Relaxed structures from a DFT study of an N vacancy near the interface of Si3N4 on the polar faces of GaN

They can include metastable forms and reference structures, such as a clean host or a free molecule. Learned potentials proposed many of the starting structures, and made any amorphous part.

A periodic cell (Ga75H21N145Si50, charge -1), relaxed in r2SCAN:
291
Lattice="11.4786 0 0 -0.4415 11.4701 0 -0.2932 -0.2245 23.9293" pbc="T T T"
H 7.261 10.366 0.047
N 10.201 1.247 0.45
N 0.054 6.631 0.521
N 9.21 4.413 0.683
N 7.033 1.97 0.81
N 0.793 3.575 0.838
N 6.154 4.977 0.766
N 2.21 8.877 0.836
N 10.582 9.648 0.784
N 4.396 11.115 0.828
N 1.724 0.445 0.869
N 3.866 2.715 0.856
N 3.083 5.78 0.864
N 8.34 7.364 0.925
N 5.306 8.085 0.899
N 7.482 10.419 1.036
Ga 8.776 2.508 1.256
Ga 1.845 7.116 1.293
Ga 10.179 7.856 1.34
Ga 0.939 10.145 1.331
Ga 9.292 10.978 1.328
Ga 0.446 1.682 1.371
Ga 5.722 3.169 1.416
Ga 10.988 4.897 1.411
Ga 4.771 6.278 1.41
Ga 6.59 0.279 1.494
Ga 3.419 0.885 1.463
Ga 2.611 4.102 1.471
Ga 7.87 5.571 1.453
Ga 3.89 9.33 1.456
Ga 7.03 8.631 1.552
N 0.379 1.754 3.347
N 8.824 2.513 3.277
N 10.989 4.839 3.335
N 10.133 7.853 3.308
N 9.253 10.947 3.311
N 6.573 0.209 3.437
N 3.506 0.951 3.418
N 5.68 3.264 3.376
N 2.595 4.005 3.413
N 7.898 5.555 3.376
N 4.84 6.322 3.386
N 1.715 7.079 3.352
N 3.956 9.375 3.422
N 0.833 10.142 3.37
N 7.035 8.618 3.463
Ga 1.706 0.449 3.975
Ga 10.12 1.243 3.994
Ga 7.042 2.007 3.969
Ga 3.923 2.735 4.026
Ga 0.825 3.52 3.994
Ga 9.236 4.277 3.975
Ga 6.122 5.038 4.013
Ga 3.04 5.819 3.969
Ga -0.018 6.611 4.004
Ga 8.381 7.343 4.006
Ga 5.253 8.095 4.046
Ga 2.15 8.867 3.965
Ga 10.569 9.655 3.968
Ga 7.491 10.429 4.008
Ga 4.373 11.153 4.055
N 7.025 1.994 5.941
N 9.23 4.278 5.932
N 3.038 5.807 5.946
N 10.542 9.649 5.939
N 1.704 0.465 5.963
N 10.109 1.228 5.962
N 3.918 2.747 5.981
N 0.823 3.516 5.955
N 6.131 5.035 5.96
N -0.055 6.585 5.961
N 8.359 7.346 5.954
N 5.246 8.096 5.991
N 2.146 8.878 5.952
N 7.473 10.416 5.965
N 4.36 11.165 6.007
Ga 6.575 0.21 6.592
Ga 3.46 0.968 6.613
Ga 0.397 1.735 6.617
Ga 8.78 2.497 6.583
Ga 5.686 3.248 6.587
Ga 2.591 4.029 6.591
Ga 10.995 4.795 6.583
Ga 7.898 5.557 6.553
Ga 4.797 6.303 6.588
Ga 1.728 7.094 6.572
Ga 10.118 7.881 6.592
Ga 7.018 8.625 6.568
Ga 3.905 9.371 6.592
Ga 0.829 10.151 6.599
Ga 9.234 10.912 6.605
N 8.764 2.496 8.539
N 5.672 3.238 8.542
N 10.997 4.791 8.539
N 7.884 5.566 8.495
N 4.792 6.288 8.541
N 1.721 7.09 8.525
N 10.113 7.905 8.548
N 7.001 8.627 8.517
N 3.896 9.357 8.542
N 6.554 0.194 8.559
N 3.451 0.969 8.576
N 0.395 1.729 8.596
N 2.582 4.019 8.555
N 0.822 10.15 8.585
N 9.221 10.909 8.57
Ga 9.209 4.301 9.115
Ga 6.131 5.019 9.145
Ga -0.049 6.603 9.126
Ga 8.338 7.355 9.11
Ga 5.235 8.083 9.126
Ga 10.092 1.227 9.188
Ga 6.996 1.978 9.18
Ga 3.901 2.752 9.208
Ga 0.838 3.515 9.232
Ga 3.015 5.802 9.186
Ga 2.137 8.86 9.207
Ga 7.449 10.396 9.178
Ga 4.322 11.14 9.162
Ga 1.712 0.442 9.273
Ga 10.553 9.68 9.273
N 9.191 4.336 11.039
N -0.068 6.633 11.049
N 8.336 7.375 11.027
N 10.06 1.238 11.131
N 6.134 4.983 11.098
N 2.998 5.8 11.136
N 5.235 8.044 11.066
N 7.425 10.389 11.149
N 4.271 11.09 11.103
N 6.985 1.956 11.151
N 3.892 2.757 11.167
N 0.823 3.525 11.232
N 2.138 8.83 11.169
N 1.716 0.427 11.265
N 10.55 9.74 11.313
Ga 10.953 4.863 11.636
Ga 6.471 0.148 11.706
Ga 8.767 2.559 11.681
Ga 7.864 5.618 11.696
Ga 4.79 6.248 11.693
Ga 10.081 7.896 11.722
Ga 6.985 8.583 11.691
Ga 3.922 9.279 11.738
Ga 3.49 0.963 11.85
Ga 0.347 1.709 11.844
Ga 5.664 3.217 11.768
Ga 1.666 7.048 11.803
Ga 2.596 4.051 11.914
Ga 9.119 10.995 11.861
Ga 0.923 10.1 11.999
H 3.79 1.128 13.438
H 0.2 1.521 13.382
N 6.083 -0.03 13.535
N 8.918 2.94 13.532
N 10.768 5.187 13.565
N 8.054 5.76 13.612
N 4.992 6.093 13.591
N 9.964 7.807 13.62
N 6.952 8.271 13.579
N 1.376 7.116 13.725
N 4.031 8.668 13.735
N 2.933 4.267 13.791
N 8.999 -0.02 13.922
N 5.561 3.13 13.858
N 1.552 9.803 13.948
H -0.038 4.526 13.987
H 6.532 3.375 14.088
Si 9.125 4.56 14.063
Si 8.362 7.401 14.13
H 4.234 9.606 14.116
Si -0.246 6.821 14.242
Si 5.465 7.602 14.186
Si 4.537 4.643 14.349
H 0.429 2.659 14.427
Si 5.564 1.309 14.549
Si 2.357 8.32 14.475
H 9.305 10.961 14.472
Si 6.935 11.155 14.614
Si 8.804 1.701 14.69
N 0.532 3.393 15.134
Si 0.87 10.583 15.236
N 7.226 1.358 15.261
Si 2.156 3.896 15.258
N 1.505 0.789 15.492
N 10.643 10.643 15.629
N 9.177 4.313 15.729
N 3.342 2.726 15.841
N 8.408 7.813 15.838
N 4.623 0.443 15.879
N 10.073 1.827 15.873
N 5.647 7.638 15.898
N 6.558 10.156 15.927
N -0.419 6.753 15.984
N 4.684 4.825 16.082
Si -0.129 0.796 16.248
Si 10.588 3.445 16.151
N 2.766 8.017 16.166
Si 2.999 1.162 16.266
H 9.01 5.094 16.351
N 1.941 5.237 16.393
Si 6.993 8.564 16.444
Si 9.757 7.532 16.85
Si 4.335 7.915 16.903
N 1.232 9.99 16.879
Si 5.218 10.85 16.903
Si 4.518 3.332 16.965
H 6.403 2.046 17.06
Si 0.48 5.731 17.129
Si 3.429 5.378 17.216
Si -0.423 10.181 17.257
N 4.193 9.57 17.515
N 11.057 4.184 17.591
Si 2.463 9.151 17.6
N 5.676 2.363 17.706
H 6.788 6.019 17.842
N 10.196 8.897 17.836
N 2.587 1.311 17.921
N -0.179 0.306 17.956
N 9.375 6.391 18.058
N 4.044 6.689 18.115
N 6.753 0.109 18.16
N 3.482 3.973 18.197
N 7.01 8.747 18.162
H 2.026 0.575 18.322
N 0.589 6.74 18.546
H 8.678 2.128 18.765
Si 7.908 5.971 18.795
Si 2.682 2.687 18.937
Si 7.268 10.358 18.863
Si 10.047 3.861 19.033
N 9.633 2.186 19.105
Si 5.847 1.289 19.156
N 8.346 4.41 19.34
Si 10.562 6.48 19.341
N 2.064 8.842 19.34
Si 10.342 0.653 19.388
N 8.871 10.688 19.405
Si 9.926 9.26 19.505
Si 6.457 8.102 19.754
Si 4.263 6.268 19.854
Si 1.578 7.243 19.922
N 4.999 -0.101 20.016
N 1.325 2.986 19.975
N 10.935 4.944 20.045
N 3.853 2.223 20.093
N 5.409 4.873 20.17
N 9.859 7.744 20.239
N 2.542 5.837 20.254
N 7.479 6.84 20.251
N -0.255 9.976 20.306
N 6.406 2.459 20.365
Si 7.11 4.025 20.446
N 4.871 7.896 20.352
N 6.649 9.732 20.355
N 2.153 0.238 20.545
Si 1.423 9.999 20.524
Si 1.124 4.624 20.603
Si 3.776 0.674 20.839
Si 4.894 3.334 20.761
Si 4.888 9.825 20.963
H -0.608 10.682 20.966
N 10.995 0.934 21.122
Si 1.144 1.553 21.069
Si 8.719 7.341 21.447
N 0.627 7.319 21.474
H 0.079 8.174 21.454
H 1.778 9.486 21.843
Si 7.411 10.099 21.922
N 8.456 0.301 22.122
N 7.371 4.283 22.178
N 0.79 4.819 22.308
N 9.557 6.004 22.337
N 8.33 8.741 22.293
N 4.521 3.603 22.416
H 7.644 0.782 22.525
N 4.087 0.9 22.503
Si 9.857 1.275 22.507
N 1.692 2.278 22.542
N 10.151 3.04 22.522
N 5.766 10.204 22.527
H 5.49 6.091 22.556
Si -0.154 6.224 22.642
Si 8.984 4.387 22.837
Si 0.409 3.35 23.05
Si 5.792 4.701 22.951
Si 4.235 10.826 23.012
Si 3.438 2.378 23.074
H 10.211 9.4 23.694
H 7.997 7.283 23.843
H 5.034 7.903 23.809

A periodic cell (Ga75H21N145Si50, charge -1), relaxed in r2SCAN:
291
Lattice="11.4786 0 0 -0.4415 11.4701 0 -0.2932 -0.2245 23.9293" pbc="T T T"
H 7.176 10.42 0.184
N 10.243 1.223 0.471
N 0.076 6.599 0.51
N 9.229 4.381 0.691
N 7.073 1.948 0.847
N 3.907 2.63 0.819
N 0.828 3.549 0.84
N 6.145 4.922 0.76
N 2.24 8.829 0.835
N 10.616 9.608 0.802
N 1.757 0.403 0.883
N 3.116 5.739 0.853
N 8.351 7.315 0.93
N 5.343 8.051 0.918
N 4.414 11.081 0.859
N 7.563 10.376 1.203
Ga 8.818 2.469 1.263
Ga 1.833 6.997 1.331
Ga 10.18 7.816 1.335
Ga 0.473 1.656 1.371
Ga 5.745 3.115 1.428
Ga 2.657 4.036 1.436
Ga 11.004 4.856 1.406
Ga 7.875 5.525 1.444
Ga 4.802 6.242 1.414
Ga 0.908 10.148 1.39
Ga 9.331 10.958 1.364
Ga 6.638 0.239 1.489
Ga 3.457 0.828 1.481
Ga 3.992 9.325 1.497
Ga 7.082 8.604 1.584
N 8.852 2.484 3.293
N 11.012 4.813 3.332
N 1.736 7.064 3.332
N 10.149 7.824 3.31
N 3.522 0.922 3.433
N 0.411 1.727 3.352
N 5.693 3.237 3.384
N 2.623 3.975 3.391
N 7.91 5.522 3.372
N 4.855 6.294 3.386
N 3.959 9.339 3.426
N 0.869 10.095 3.372
N 9.311 10.93 3.36
N 6.585 0.19 3.462
N 7.048 8.576 3.5
Ga 1.727 0.426 3.988
Ga 10.15 1.227 4.016
Ga 7.063 1.981 3.974
Ga 3.942 2.708 4.033
Ga 0.852 3.495 3.987
Ga 9.253 4.249 3.976
Ga 6.139 5.008 4.017
Ga 3.063 5.782 3.964
Ga -0.009 6.583 4.002
Ga 8.396 7.306 4.015
Ga 2.173 8.834 4.014
Ga 10.588 9.62 3.989
Ga 7.519 10.409 3.989
Ga 5.275 8.06 4.061
Ga 4.397 11.134 4.066
N 7.038 1.981 5.949
N 0.838 3.499 5.949
N 9.242 4.264 5.934
N 3.047 5.789 5.938
N 1.715 0.441 5.968
N 10.125 1.216 5.981
N 3.928 2.729 5.986
N 6.14 5.018 5.962
N -0.038 6.567 5.955
N 8.376 7.324 5.961
N 5.253 8.078 5.999
N 2.159 8.857 5.97
N 10.563 9.626 5.951
N 7.489 10.399 5.963
N 4.37 11.143 6.014
Ga 6.593 0.192 6.589
Ga 3.472 0.949 6.619
Ga 0.411 1.72 6.624
Ga 8.791 2.484 6.591
Ga 5.698 3.231 6.592
Ga 2.602 4.011 6.592
Ga 11.006 4.776 6.581
Ga 7.909 5.54 6.559
Ga 4.807 6.285 6.591
Ga 1.736 7.069 6.582
Ga 10.131 7.86 6.599
Ga 7.035 8.612 6.564
Ga 3.92 9.355 6.607
Ga 0.838 10.135 6.62
Ga 9.246 10.895 6.606
N 8.767 2.491 8.546
N 5.674 3.23 8.546
N 10.999 4.784 8.536
N 7.886 5.561 8.496
N 4.795 6.281 8.54
N 1.721 7.079 8.526
N 10.116 7.896 8.55
N 7.008 8.62 8.512
N 3.9 9.35 8.548
N 6.559 0.186 8.558
N 3.456 0.96 8.579
N 0.401 1.72 8.601
N 2.584 4.011 8.553
N 0.827 10.142 8.596
N 9.227 10.9 8.572
Ga 9.209 4.298 9.118
Ga 6.135 5.012 9.147
Ga -0.051 6.594 9.132
Ga 8.34 7.35 9.115
Ga 5.244 8.079 9.123
Ga 10.094 1.218 9.19
Ga 6.997 1.968 9.185
Ga 3.903 2.746 9.209
Ga 0.837 3.51 9.231
Ga 3.018 5.794 9.183
Ga 2.142 8.849 9.21
Ga 7.453 10.39 9.179
Ga 4.33 11.134 9.166
Ga 1.717 0.437 9.281
Ga 10.553 9.67 9.281
N 9.18 4.346 11.039
N 8.332 7.381 11.031
N 10.053 1.238 11.131
N 6.131 4.988 11.097
N 2.993 5.801 11.126
N -0.082 6.634 11.051
N 5.239 8.054 11.057
N 7.422 10.392 11.146
N 4.271 11.092 11.106
N 6.976 1.953 11.156
N 3.884 2.76 11.167
N 0.81 3.527 11.225
N 2.138 8.823 11.162
N 1.716 0.429 11.271
N 10.545 9.739 11.316
Ga 10.939 4.865 11.641
Ga 6.471 0.143 11.721
Ga 8.759 2.566 11.673
Ga 7.854 5.632 11.709
Ga 4.786 6.265 11.673
Ga 10.071 7.899 11.741
Ga 6.986 8.591 11.698
Ga 3.92 9.28 11.736
Ga 3.492 0.966 11.845
Ga 0.339 1.712 11.842
Ga 5.659 3.224 11.768
Ga 1.655 7.044 11.795
Ga 2.58 4.056 11.901
Ga 9.112 10.996 11.868
Ga 0.922 10.095 11.992
H 3.833 1.145 13.44
H 0.177 1.54 13.377
N 6.07 -0.051 13.55
N 8.894 2.964 13.518
N 10.741 5.196 13.564
N 8.032 5.797 13.629
N 4.981 6.137 13.563
N 9.949 7.825 13.643
N 6.949 8.319 13.591
N 1.351 7.113 13.71
N 4.025 8.687 13.72
N 5.536 3.16 13.845
N 2.889 4.305 13.774
N 8.973 -0.015 13.92
N 1.544 9.802 13.913
H -0.07 4.534 13.992
H 6.503 3.412 14.082
Si 9.093 4.582 14.064
H 4.208 9.627 14.105
Si 8.344 7.442 14.174
Si 5.465 7.636 14.19
Si 4.494 4.696 14.3
Si -0.267 6.823 14.251
H 0.4 2.685 14.414
Si 2.351 8.307 14.443
Si 5.538 1.311 14.528
H 9.29 10.982 14.476
Si 6.917 11.157 14.647
Si 8.783 1.71 14.658
N 0.505 3.405 15.135
N 7.207 1.381 15.238
Si 0.838 10.6 15.179
Si 2.133 3.909 15.253
N 1.486 0.81 15.432
N 10.614 10.667 15.598
N 9.136 4.32 15.726
N 10.045 1.83 15.84
N 3.346 2.737 15.793
N 4.621 0.488 15.895
N 5.66 7.668 15.897
N 8.388 7.874 15.887
N 4.622 4.9 16.013
N -0.447 6.731 15.989
N 6.561 10.228 16.024
Si 10.541 3.441 16.14
N 2.76 7.936 16.111
Si -0.146 0.816 16.209
Si 2.984 1.171 16.211
H 8.966 5.092 16.358
N 1.909 5.186 16.451
Si 6.963 8.614 16.538
H 6.611 2.245 16.775
Si 4.572 3.391 16.826
N 1.211 9.997 16.782
Si 9.758 7.559 16.873
Si 4.336 7.886 16.898
Si 5.154 10.862 16.953
Si 0.43 5.69 17.142
Si 3.415 5.364 17.228
Si -0.429 10.204 17.23
Si 2.416 9.09 17.448
N 4.125 9.555 17.407
N 5.927 2.622 17.453
N 11.002 4.144 17.592
N 10.226 8.916 17.846
N -0.177 0.346 17.924
N 2.566 1.279 17.859
H 6.761 6.061 17.868
N 9.348 6.428 18.075
N 4.081 6.647 18.12
H 1.899 0.611 18.218
N 3.602 3.911 18.168
N 6.844 8.81 18.258
N 6.502 0.142 18.364
N 0.525 6.657 18.549
Si 7.872 6.086 18.829
Si 5.994 1.703 18.901
Si 2.832 2.593 18.892
Si 10.004 3.864 19.031
Si 7.185 10.387 19.045
N 9.578 2.195 19.13
N 1.993 8.68 19.065
Si 10.342 0.665 19.376
N 8.37 4.534 19.4
Si 10.529 6.443 19.377
N 8.897 10.695 19.408
Si 10.025 9.28 19.537
H 8.699 2.173 19.65
N 4.27 1.916 19.789
Si 4.223 6.166 19.86
Si 1.553 7.215 19.856
Si 6.29 8.211 19.943
N 1.595 2.977 20.03
N 10.961 4.881 20.054
N 5.395 4.801 20.191
N 2.513 5.786 20.196
N 3.733 10.412 20.158
N 6.601 2.533 20.283
N 7.389 6.907 20.303
N 9.85 7.75 20.26
N -0.024 9.913 20.258
Si 1.792 9.983 20.27
N 2.144 0.299 20.502
Si 7.126 4.178 20.477
N 4.707 7.726 20.531
N 6.657 9.76 20.506
Si 1.183 4.598 20.58
Si 3.821 0.446 20.738
Si 5.012 3.194 20.734
H -0.32 10.638 20.915
N 11.032 0.943 21.092
Si 1.178 1.542 21.064
Si 3.706 9.109 21.313
N 0.644 7.292 21.466
Si 8.698 7.384 21.475
H 0.172 8.194 21.456
Si 7.385 10.107 22.014
N 8.527 0.334 22.08
N 7.365 4.306 22.212
N 0.828 4.786 22.293
N 9.562 5.984 22.333
N 4.158 0.731 22.395
N 4.553 3.422 22.357
N 8.349 8.737 22.391
Si 9.905 1.26 22.484
N 10.183 3.026 22.54
H 7.739 0.76 22.581
N 1.715 2.209 22.57
H 5.341 5.976 22.552
Si -0.15 6.186 22.599
Si 9.003 4.373 22.847
Si 5.76 4.622 22.947
Si 3.475 2.196 23.038
Si 0.449 3.322 23.047
N 6.057 10.425 22.973
Si 4.45 10.696 23.034
H 2.007 8.642 23.742
H 10.208 9.375 23.712
H 5.097 7.898 23.829
H 8.005 7.289 23.853

A periodic cell (Ga75H21N145Si50, net moment 1 μB), relaxed in r2SCAN:
291
Lattice="11.4786 0 0 -0.4415 11.4701 0 -0.2932 -0.2245 23.9293" pbc="T T T"
H 7.26 10.387 0.072
N 10.195 1.24 0.456
N 0.06 6.635 0.511
N 9.207 4.424 0.697
N 6.131 4.971 0.745
N 7.046 1.981 0.806
N 3.872 2.705 0.84
N 10.585 9.655 0.792
N 1.738 0.453 0.896
N 0.784 3.577 0.852
N 3.081 5.784 0.853
N 8.333 7.372 0.928
N 5.299 8.097 0.931
N 2.216 8.888 0.871
N 4.424 11.185 0.967
N 7.473 10.431 1.057
Ga 8.783 2.522 1.276
Ga 1.847 7.122 1.304
Ga 10.179 7.859 1.34
Ga 9.294 10.978 1.346
Ga 0.445 1.682 1.385
Ga 5.723 3.167 1.426
Ga 10.99 4.91 1.422
Ga 7.854 5.579 1.45
Ga 4.762 6.287 1.421
Ga 0.943 10.153 1.36
Ga 3.407 0.915 1.545
Ga 2.612 4.106 1.465
Ga 3.889 9.347 1.506
Ga 6.619 0.316 1.563
Ga 7.026 8.636 1.576
N 8.824 2.524 3.288
N 10.989 4.851 3.341
N 10.133 7.862 3.307
N 9.253 10.955 3.322
N 0.376 1.762 3.359
N 5.68 3.272 3.381
N 2.597 4.013 3.409
N 7.891 5.564 3.372
N 4.837 6.331 3.392
N 1.716 7.088 3.359
N 0.833 10.154 3.391
N 6.588 0.229 3.487
N 3.5 0.971 3.473
N 7.035 8.631 3.481
N 3.958 9.389 3.458
Ga 1.696 0.46 4.009
Ga 10.118 1.254 4.009
Ga 7.046 2.029 4.004
Ga 0.826 3.53 3.999
Ga 9.235 4.292 3.981
Ga 6.12 5.049 4.022
Ga 3.038 5.827 3.979
Ga -0.018 6.623 4.012
Ga 8.382 7.35 4.011
Ga 2.148 8.876 3.985
Ga 10.569 9.662 3.981
Ga 7.499 10.437 4.039
Ga 3.923 2.758 4.053
Ga 5.254 8.103 4.065
Ga 4.378 11.168 4.085
N 9.229 4.293 5.936
N 10.542 9.662 5.949
N 1.701 0.478 5.986
N 10.107 1.241 5.974
N 7.025 2.013 5.965
N 3.919 2.766 6.001
N 0.823 3.529 5.96
N 6.13 5.048 5.966
N 3.037 5.819 5.953
N -0.056 6.599 5.966
N 8.361 7.358 5.957
N 5.247 8.108 6.005
N 2.145 8.892 5.967
N 7.476 10.428 5.987
N 4.362 11.181 6.031
Ga 6.578 0.225 6.609
Ga 3.46 0.984 6.629
Ga 0.395 1.75 6.63
Ga 8.782 2.514 6.597
Ga 5.687 3.266 6.605
Ga 2.588 4.045 6.601
Ga 10.994 4.81 6.586
Ga 7.899 5.572 6.559
Ga 4.796 6.316 6.596
Ga 1.725 7.107 6.579
Ga 10.117 7.893 6.6
Ga 7.021 8.636 6.579
Ga 3.905 9.384 6.604
Ga 0.827 10.163 6.615
Ga 9.237 10.925 6.62
N 10.995 4.807 8.543
N 7.884 5.585 8.499
N 4.792 6.306 8.547
N 1.718 7.106 8.53
N 7.004 8.642 8.525
N 6.555 0.21 8.573
N 3.451 0.986 8.592
N 0.394 1.744 8.609
N 8.764 2.513 8.551
N 5.672 3.255 8.557
N 2.579 4.035 8.563
N 10.111 7.922 8.555
N 3.896 9.374 8.553
N 0.822 10.168 8.6
N 9.223 10.925 8.582
Ga 9.207 4.32 9.12
Ga 6.133 5.038 9.147
Ga -0.052 6.619 9.129
Ga 8.338 7.372 9.119
Ga 5.238 8.103 9.128
Ga 10.091 1.242 9.197
Ga 6.995 1.993 9.191
Ga 3.9 2.771 9.212
Ga 0.833 3.532 9.234
Ga 3.013 5.82 9.183
Ga 2.138 8.874 9.211
Ga 7.451 10.411 9.184
Ga 4.324 11.156 9.168
Ga 1.712 0.46 9.283
Ga 10.552 9.694 9.282
N 9.184 4.357 11.043
N 8.336 7.396 11.037
N 10.058 1.254 11.139
N 6.135 5.007 11.097
N 2.996 5.819 11.13
N -0.073 6.651 11.052
N 5.241 8.073 11.068
N 4.274 11.109 11.115
N 6.981 1.969 11.165
N 3.891 2.779 11.177
N 0.814 3.542 11.232
N 2.139 8.845 11.171
N 7.428 10.406 11.153
N 1.724 0.448 11.291
N 10.552 9.758 11.323
Ga 10.945 4.882 11.633
Ga 6.479 0.157 11.717
Ga 8.764 2.579 11.677
Ga 7.86 5.641 11.702
Ga 4.789 6.278 11.67
Ga 10.08 7.915 11.731
Ga 6.99 8.606 11.699
Ga 3.92 9.295 11.74
Ga 3.504 0.987 11.826
Ga 5.669 3.246 11.767
Ga 1.663 7.063 11.796
Ga 0.341 1.73 11.85
Ga 2.583 4.074 11.899
Ga 9.119 11.01 11.862
Ga 0.925 10.111 12.001
H 0.179 1.542 13.386
N 6.073 -0.06 13.546
H 3.929 1.192 13.464
N 8.911 2.964 13.527
N 10.759 5.201 13.563
N 8.046 5.79 13.624
N 4.988 6.139 13.565
N 9.966 7.826 13.633
N 6.959 8.317 13.597
N 1.373 7.118 13.72
N 4.031 8.689 13.737
N 5.548 3.176 13.843
N 2.908 4.3 13.774
N 8.972 -0.002 13.936
N 1.561 9.806 13.941
H -0.05 4.536 13.979
H 6.515 3.415 14.091
Si 9.114 4.582 14.06
Si 8.363 7.43 14.145
H 4.221 9.632 14.111
Si -0.247 6.828 14.24
Si 5.469 7.636 14.18
Si 4.511 4.694 14.297
H 0.416 2.671 14.402
Si 5.49 1.308 14.486
Si 2.36 8.315 14.464
H 9.285 10.981 14.477
Si 6.912 11.182 14.644
Si 8.78 1.719 14.669
N 0.523 3.391 15.125
N 7.189 1.393 15.238
Si 2.146 3.904 15.243
Si 0.854 10.582 15.216
N 1.479 0.794 15.464
N 10.628 10.637 15.616
N 9.167 4.322 15.727
N 3.353 2.728 15.797
N 4.602 0.464 15.893
N 10.04 1.828 15.872
N 5.661 7.675 15.894
N 8.41 7.848 15.861
N 4.638 4.891 16.02
N -0.418 6.745 15.982
N 6.561 10.237 16.022
Si 10.575 3.441 16.134
Si -0.158 0.79 16.228
Si 2.975 1.167 16.225
N 2.764 7.964 16.153
H 9.026 5.11 16.345
N 1.927 5.192 16.433
Si 6.993 8.61 16.456
H 6.572 2.195 16.768
Si 4.572 3.383 16.831
N 1.226 9.979 16.844
Si 9.776 7.547 16.852
Si 4.337 7.894 16.895
Si 5.131 10.857 16.928
Si 0.455 5.699 17.13
Si 3.424 5.36 17.218
Si -0.421 10.179 17.246
N 5.917 2.596 17.466
N 4.157 9.545 17.492
N 11.04 4.155 17.585
Si 2.431 9.093 17.553
H 6.818 6.023 17.806
N 10.205 8.9 17.842
N -0.199 0.3 17.937
N 2.559 1.278 17.875
N 9.409 6.401 18.059
N 4.082 6.65 18.117
H 1.886 0.61 18.225
N 3.595 3.911 18.172
N 6.965 8.794 18.184
N 6.481 0.134 18.364
H 8.922 2.089 18.37
N 0.577 6.675 18.544
Si 7.949 5.962 18.749
Si 5.968 1.701 18.925
Si 2.813 2.599 18.898
Si 7.186 10.4 18.944
Si 10.066 3.839 19.039
N 9.642 2.16 19.09
N 2.033 8.729 19.231
N 8.392 4.429 19.337
Si 10.347 0.63 19.402
Si 10.575 6.45 19.372
N 8.834 10.681 19.431
Si 9.989 9.268 19.516
Si 6.496 8.049 19.719
N 4.246 1.925 19.811
Si 4.266 6.174 19.836
Si 1.575 7.204 19.88
N 1.58 2.986 20.044
N 10.986 4.884 20.052
N 5.425 4.81 20.165
N 2.562 5.802 20.23
N 7.505 6.798 20.221
N -0.12 9.988 20.208
N 6.565 2.509 20.316
N 9.875 7.75 20.261
N 4.917 7.755 20.388
N 6.569 9.688 20.394
Si 1.681 10.023 20.416
N 3.722 10.425 20.361
N 2.118 0.331 20.505
Si 7.163 4.118 20.463
Si 1.204 4.608 20.613
Si 4.994 3.227 20.738
Si 3.777 0.5 20.801
H -0.442 10.622 20.941
Si 4.883 9.428 20.991
N 10.963 0.957 21.117
Si 1.132 1.561 21.084
H 0.182 8.185 21.448
N 0.66 7.287 21.452
Si 8.727 7.32 21.451
H 1.813 9.481 21.776
Si 7.306 10.037 21.978
N 8.37 0.231 22.201
N 7.362 4.322 22.194
N 4.512 3.497 22.349
N 0.81 4.792 22.311
N 9.572 5.987 22.326
N 8.24 8.685 22.303
N 4.123 0.84 22.443
Si 9.816 1.249 22.526
N 10.126 3.026 22.538
H 5.369 6.035 22.521
N 5.54 10.006 22.532
H 7.594 0.744 22.641
N 1.669 2.236 22.582
Si -0.132 6.21 22.633
Si 8.984 4.386 22.859
Si 5.752 4.675 22.936
Si 3.419 2.302 23.069
Si 0.398 3.335 23.067
Si 4.115 10.784 23.186
H 10.244 9.422 23.701
H 7.979 7.309 23.848
H 5.023 7.939 23.843
